First-principles data

| crystal | space group | system | theory | remark | result | experimental value |
|---|---|---|---|---|---|---|
| α-SnCsBr3 | - | -1% uniaxial strain along [110] | GLLB-SC | - | mean electron effective mass 0.19 m_e | - |
| Rh2O3(II)-type Ga2O3 | - | +1.2% biaxial strain in the (001) plane | PBEsol | - | hole mass (harmonic mean over directions) 1.592 m_e; energy relative to the unstrained cell 3.151 meV/atom; mean in-plane stress, positive in tension 4.695 GPa | - |
| In2TeSe | Cm | -2.4% uniaxial strain along [100] | MACE-MPA-0+D3(BJ) (machine-learned potential) | - | energy relative to the unstrained cell 2.682 meV/atom; uniaxial stress, positive in tension -1.079 GPa | - |
| monoclinic NbLiO3 | C2/m | +1.6% uniaxial strain along [010] | HSE06@PBE | - | computed band gap 5.60 eV | unstrained NbLiO3 (R3c): band gap = 4.0 eV (approximate value) |
| ZnGeN2 | R-3m | - | PBE | - | lattice constant a 2.991 Å; lattice constant c 15.28 Å; density 6.987 g/cm³; mean distance to the nearest neighbour 2.102 Å | - |
| orthorhombic GeSi2O6 | C222 | -2.4% biaxial strain in the (001) plane | PBE | - | energy relative to the unstrained cell 6.171 meV/atom; mean in-plane stress, positive in tension -2.760 GPa | - |
| RuCoSi4 | R-3m | at 10 GPa | r²SCAN | - | lattice constant a 3.656 Å; lattice constant c 20.26 Å; density 5.786 g/cm³; mean distance to the nearest neighbour 2.268 Å; shortest distance from Co to its first shell of neighbours 2.216 Å; longest distance from Co to its first shell of neighbours 2.277 Å | - |
| trigonal ZrHf4S2Se8 | P3m1 | - | PBE+D3(BJ) | doubtful: the gap is so narrow that the bands may be crossed or inverted | computed smallest direct gap 0.903 eV | - |
| monoclinic Sn2CoRu | P2_1 | -0.5% biaxial strain in the (010) plane | PBE | - | volume 16.9 Å³/atom | - |
| cubic SnK4S4 | P-43m | - | PBE0@PBE | - | computed band gap 3.72 eV | - |
| orthorhombic Ti3NbSi4 | Pmmm | -1.5% biaxial strain in the (100) plane | PET-MAD-S 1.6 (machine-learned potential) | - | volume 14.5 Å³/atom | - |
| InGa5As5Sb | P3m1 | +2.4% biaxial strain in the (0001) plane | r²SCAN | - | energy relative to the unstrained cell 12.41 meV/atom; mean in-plane stress, positive in tension 3.260 GPa | - |
| cubic Ti2SrBaO6 | Fm-3m | - | GLLB-SC | doubtful | hole mass (harmonic mean over directions) 1.056 m_e | - |
| trigonal ZrSi5C6 | P31m | - | PBE | - | density 3.708 g/cm³; mean distance to the nearest neighbour 1.906 Å; lattice constant a 5.559 Å; lattice constant c 5.083 Å; mean distance from the Zr site to its 4 nearest neighbours 2.214 Å | - |
| monoclinic Ga2Sc3N5 | C2/m | -1.5% biaxial strain in the (100) plane | PBEsol | - | hole mass (harmonic mean over directions) 0.443 m_e; energy relative to the unstrained cell 6.811 meV/atom; mean in-plane stress, positive in tension -6.873 GPa | - |
| CaTaO3 | Pm-3m | +1.5% uniaxial strain along [110] | PBEsol | - | density of states within about 0.2 eV of the Fermi level 0.227 states/eV per atom; energy relative to the unstrained cell 0.735 meV/atom; uniaxial stress, positive in tension 1.318 GPa | - |
| trigonal SnSSe | P3m1 | -2.4% biaxial strain in the (0001) plane | rev-vdW-DF2 | - | volume 24.0 Å³/atom | - |
| cubic Al4As3P | P-43m | - | PBE | - | bulk modulus 71 GPa | - |
| orthorhombic Bi2La | Cmce | - | PBEsol | - | volume 31.8 Å³/atom | - |
| rhombohedral GeSi7 | R3m | +0.8% biaxial strain in the (0001) plane | Tersoff (force field) | - | volume 20.6 Å³/atom | - |
| antifluorite K2Te | - | +6.75% shear strain between [001] and [110] | LDA | - | mean distance to the nearest neighbour 3.368 Å; shortest distance from K to its first shell of neighbours 3.368 Å; longest distance from K to its first shell of neighbours 3.481 Å | - |
| Sr2TiSnO6 | I4/m | +0.8% uniaxial strain along [100] | MACE-MPA-0 (machine-learned potential) | without LO-TO splitting | highest zone-center phonon frequency 740 cm-1 | - |
| tetragonal NiFe | P4/mmm | on the lattice of FePd | PBEsol | without LO-TO splitting | highest zone-center phonon frequency 186 cm-1 | - |
| MoWO6 | - | 2D form, +1.2% uniaxial strain along a shortest lattice vector | r²SCAN | doubtful | electron affinity 7.06 eV | - |
| Ba2AlTaO6 | P4/mmm | on the lattice of Sr2AlTaO6 | PBE | doubtful | mean electron effective mass 0.41 m_e | - |
| tetragonal RuZrSr3O7 | I4mm | at 4 GPa | r²SCAN | - | change in volume -2.704 % | - |
| trigonal Ge3Si | P3m1 | - | r²SCAN | - | lattice constant a 3.956 Å; lattice constant c 12.99 Å; density 4.641 g/cm³; mean distance to the nearest neighbour 2.413 Å; shortest distance from Si to its first shell of neighbours 2.391 Å; longest distance from Si to its first shell of neighbours 2.415 Å | - |
| trigonal SnSiGe2 | P3m1 | P3m1 order with 17% unlike pairs | PET-OMAD-S (machine-learned potential) | - | formation energy 0.07 eV/atom | - |
| B2 YRh | Pm-3m | - | PBEsol | doubtful | density of states within about 0.2 eV of the Fermi level 0.562 states/eV per atom; mean Fermi velocity 4.787 10⁵ m/s | - |
| BN | - | 2D form, +0.8% biaxial strain in its plane | GFN1-xTB (tight binding) | - | computed smallest direct gap 4.143 eV | - |
| orthorhombic GePbCSn | Pmm2 | - | PBE | - | lattice constant a 3.672 Å; lattice constant b 4.254 Å; lattice constant c 6.195 Å; density 7.046 g/cm³; mean distance to the nearest neighbour 2.386 Å | - |
| wurtzite AlN | P6_3mc | - | PBEsol | - | lowest optical phonon at the zone centre (negative if imaginary) 235.7 cm⁻¹; mean electronic relative permittivity 4.532; long-wavelength refractive index (mean over directions) 2.129; birefringence (extraordinary less ordinary index) 0.054 | electronic permittivity = 4.6, refractive index = 2.15 (infrared) |